[r2SCAN] Ca2Ga2Sn (Cmmm, no. 65): mean Bader charge (Ca) = 1.32 e, mean Bader charge (Ga) = -0.74 e, mean Bader charge (Sn) = -1.16 e
[r2SCAN] EuRh2 (Fd-3m): mean Bader charge (Eu) = 1.28 e, mean Bader charge (Rh) = -0.64 e
[r2SCAN] Nb3CrMn2 (P4/mmm): mean Bader charge (Nb) = 0.60 e, mean Bader charge (Cr) = -0.34 e, mean Bader charge (Mn) = -0.74 e
[r2SCAN] InPd4Sb3Sr2 (P-4m2, no. 115): mean Bader charge (Sr) = 1.43 e, mean Bader charge (Pd) = -0.71 e, mean Bader charge (In) = 0.36 e, mean Bader charge (Sb) = -0.12 e
[r2SCAN+rVV10] BrF5 (Cmc21, no. 36): mean Bader charge (Br) = 2.56 e, mean Bader charge (F) = -0.51 e
[r2SCAN+rVV10] suredaite (PbS3Sn): mean Bader charge (Pb) = 1.08 e, mean Bader charge (Sn) = 1.69 e, mean Bader charge (S) = -0.92 e
[r2SCAN] AgBaMg (Pnma, no. 62): mean Bader charge (Ba) = 1.09 e, mean Bader charge (Mg) = 0.88 e, mean Bader charge (Ag) = -1.98 e
[r2SCAN] B3ScTa (Cmcm, no. 63): mean Bader charge (Sc) = 1.57 e, mean Bader charge (Ta) = 1.15 e, mean Bader charge (B) = -0.91 e
[r2SCAN] BaRhZnGa2 (P4/mmm): mean Bader charge (Ba) = 1.11 e, mean Bader charge (Rh) = -1.13 e, mean Bader charge (Zn) = 0.02 e, mean Bader charge (Ga) = 0.00 e
[r2SCAN+U+rVV10] CaCl6KV (P-31c, no. 163): mean Bader charge (K) = 0.87 e, mean Bader charge (Ca) = 1.60 e, mean Bader charge (V) = 1.80 e, mean Bader charge (Cl) = -0.71 e
[r2SCAN] AlGeHf4N2 (P-6m2, no. 187): mean Bader charge (Hf) = 1.51 e, mean Bader charge (Al) = -0.86 e, mean Bader charge (Ge) = -1.20 e, mean Bader charge (N) = -1.98 e
[r2SCAN] Mn2Cu3Sb4 (P63/mmc): mean Bader charge (Mn) = 0.50 e, mean Bader charge (Cu) = 0.01 e, mean Bader charge (Sb) = -0.25 e
[r2SCAN] ScZrPd2Zn2 (P-3m1): mean Bader charge (Sc) = 1.52 e, mean Bader charge (Zr) = 1.48 e, mean Bader charge (Pd) = -1.29 e, mean Bader charge (Zn) = -0.21 e
[r2SCAN] S3Ti8 (C2/m, no. 12): mean Bader charge (Ti) = 0.64 e, mean Bader charge (S) = -1.71 e
[r2SCAN] parakeldyshite (Na2O7Si2Zr): mean Bader charge (Na) = 0.89 e, mean Bader charge (Zr) = 2.78 e, mean Bader charge (Si) = 3.32 e, mean Bader charge (O) = -1.60 e
[r2SCAN+rVV10] C18H14ClN3 (P-1): mean Bader charge (C) = 0.16 e, mean Bader charge (H) = 0.09 e, mean Bader charge (N) = -1.33 e, mean Bader charge (Cl) = -0.30 e